According to PET-OMAD-S (machine-learned potential), ordered SnGe0.5Si1.5N4 (Pm, no. 6) has an energy of formation of -0.50 eV/atom.
At the LDA level, Ni2SbTe2 (P6_3/mmc, no. 194) (remark: doubtful: it includes the strain energy of another functional's geometry) shows an energy of formation of -0.30 eV/atom.